formula & theory & remark & result \\
\hline
Cr (110) deposited on ZnGa$_2$O$_4$ (001) & r²SCAN+rVV10 & this method failed a lab check: a work of adhesion's change between two substrates & work of separation 1.87 J/m²; work of adhesion (at most twice the metal's surface energy) 1.87 J/m²; contact angle 114 degrees \\
InBr (010) [Cmcm]/Ba$_3$In$_2$O$_6$ (001) [I4/mmm] junction & r²SCAN+rVV10 & - & work of separation 0.570 J/m²; shortest distance across 2.20 Å; interface dipole 1.41 eV \\
KN$_3$ (112) [I4/mcm]/WSe$_2$ (0001) [P6$_3$/mmc] junction & r²SCAN+rVV10 & - & work of separation 0.271 J/m²; shortest distance across 3.14 Å; interface dipole -0.110 eV \\
BeS (100) [F$\bar{4}$3m]/OsSb$_2$ (101) [Pnnm] junction & r²SCAN+rVV10 & - & work of separation 1.13 J/m²; shortest distance across 2.31 Å; interface dipole 0.649 eV \\
I4/mcm SrS2(112) on P4mm BaTiO3(100) & r²SCAN+rVV10 & - & work of separation 1.16 J/m²; shortest distance across 2.45 Å; interface dipole -0.0406 eV \\
BAs (110) [F$\bar{4}$3m]/AgInSe$_2$ (110) [I$\bar{4}$2d] junction & r²SCAN+rVV10 & - & work of separation 0.927 J/m²; shortest distance across 2.06 Å; interface dipole 0.285 eV \\
KCuO$_2$ (010) [Cmcm]/CuAlSe$_2$ (101) [I$\bar{4}$2d] junction, lattice match 2 & r²SCAN+rVV10 & - & work of separation 0.148 J/m²; shortest distance across 3.28 Å; interface dipole -1.16 eV \\
ZnS (111)A [F$\bar{4}$3m]/Sr$_2$NBr (0001) [R$\bar{3}$m] junction & r²SCAN+rVV10 & - & work of separation 0.921 J/m²; shortest distance across 2.42 Å; interface dipole -1.14 eV \\